MgFe₂RuO₆ (space group R3) by r²SCAN → energy gain ΔE of the lowest spin order identified, collinear or noncollinear, vs. the candidate's own order 0.0 meV per magnetic atom, stabilisation energy of non-collinear magnetic order at fixed crystal structure 0.0 meV per magnetic atom, noncollinear (NCL) energy gain ΔE vs. the lowest collinear (CL) state 0.0 meV per magnetic atom, stabilisation energy of non-coplanar magnetic order with respect to the lowest-energy planar or collinear order 0.0 meV per magnetic atom, EFM − E_min (minimum over collinear and non-collinear orders) 159 meV per magnetic atom, magnetization allowing for noncollinear spins 0.23 T
Mn3Fe2Pt3 (space group R-3m) by r²SCAN → mean atomic volume 14 Å³ per atom